First-principles data

According to r2SCAN + Boltzmann transport with a constant relaxation time, CuSe (space group #63) (r2SCAN-relaxed structure, a < b < c) (remark: this method missed its lab check on Hall coefficients for a constant mean free path; a component's sign depends on the scattering that is assumed; so anisotropic that a polycrystal's value can lie far from the mean) has an ordinary Hall coefficient for B ∥ a and ωcτ ≪ 1 at 295 K (RH < 0 for electrons) of -0.473 ×10⁻¹⁰ m³/C, an ordinary low-field Hall coefficient RH for B ∥ b at 295 K (negative for electrons) of 6.61 ×10⁻¹⁰ m³/C, an ordinary Hall resistivity per unit field ρH/B at 295 K for weak B along c (negative for electron-like conduction) of 7.91 ×10⁻¹⁰ m³/C and an ordinary ⟨RH⟩ (295 K, B → 0, orientation average) of 4.68 ×10⁻¹⁰ m³/C.

According to scalar-relativistic ωB97M-V, an isolated pair of neutral Be and Tc atoms (lowest electronic state found, relative to the separate atoms) (remark: not checked against measurements) has an energy relative to the separated atoms at R = 0.1 Å of 11639.3 eV, an energy relative to the separated atoms at R = 0.125 Å of 8010.6 eV, an energy relative to the separated atoms at R = 0.15 Å of 5790.5 eV, an energy relative to the separated atoms at R = 0.2 Å of 3389.5 eV, an energy relative to the separated atoms at R = 0.25 Å of 2202.0 eV and an energy relative to the separated atoms at R = 0.3 Å of 1492.3 eV.

At the r2SCAN+rVV10//rev-vdW-DF2 level, the dissociation of adsorbed CHCHC into adsorbed CCHC and H on CH₃C-precovered Rh(111) (4.0 CH₃C per nm²) (simulation cell of 1.01 nm² in the surface plane) (remark: not checked against measurements; the slab's lower magnetic state isn't used) shows a ΔE_rxn (species adsorbed separately) of 0.02 eV.

At the ωB97M-V//r2SCAN+rVV10 level, the ligand transfer O* + COCl2 → O-COCl* + Cl*, which hands Cl to a top Hf atom (originally bonded to 5 O) on clean amorphous HfO₂ surface (lateral cell area of 1.19 nm²) (remark: not checked against measurements; one patch of a glass that a learned potential made) shows a reaction barrier with respect to the adsorbed reactant of 0.54 eV, an ETS − E_separated reactants of -0.61 eV and a transition-state energy relative to the final state, ETS − EFS of 2.77 eV.